Computed values

crystal  symmetry  system  functional  remark  result
Ti₃Si  Pm-3n, #223  -  HSE06  -  energy of formation -0.42 eV/atom
ScZr₃  P4/mmm, #123  -  r2SCAN  without LO-TO splitting  top optical phonon 167 cm-1
Al₄PNSb₂  P-4m2, #115  -  LDA  -  bulk modulus 78 GPa
HfNi₂P₂  P-3m1, #164  -  PBEsol+DMFT  -  largest lasting moment of a d shell in the paramagnet 0.089 μB; largest instantaneous moment of a d shell 1.004 μB; mass enhancement of the quasiparticles 1.225
TiPtHg  P4/nmm, #129  -  r2SCAN  -  density 13.80 g/cm³; mean distance to the nearest neighbour 2.741 Å; lattice constant a 3.354 Å; lattice constant c 9.484 Å; mean distance from the Hg site to its 14 nearest neighbours 3.169 Å
ScRuNiAl  F-43m  -  RPA@r2SCAN  -  energy of formation -0.65 eV/atom
Rb₄Li₂BiSb  Amm2, #38  -1.5% uniaxial strain along [001]  HSE12  -  volume 40.3 Å³/atom
CaBeSbH  P3m1, #156  -  AM05  -  volume 16.8 Å³/atom